First-principles data

With DFT (r2SCAN), we obtain for Ar in an interstitial position (Ar_{i}) in ordered Mg0.25Zn0.75Se (space group P-43m, #215) (chemically ordered alloy) (remark: the guest may have taken a host atom's site) a Bader charge of the Ar atom in charge state +2 of -0.06 e.